bare W(100), one impact of a neutral 25 eV He atom, incident along the normal, on a line that passes 0.70 Å from W at the top and 1.57 Å from W 1.5 Å below the top, slab at 0 K, at the moment of the greatest force on the projectile by PBEsol on r²SCAN geometries (remark: not checked against measurements; one trajectory, not a mean) → PE vs. resting slab + distant projectile 14.63 eV
Br-terminated Si(100)-(2×1) (one Br per dimer atom), one impact of a neutral 25 eV H atom, incident along the normal, aimed at a point 0.1 Å from the highest Si atom, on a line that passes 0.77 Å from Br 2.1 Å above the top and 0.10 Å from Si at the top, slab at 0 K, at the moment of the greatest force on the projectile by DFT-r2SCAN (remark: not checked against measurements; one trajectory, not a mean) → PE vs. resting slab + distant projectile 16.85 eV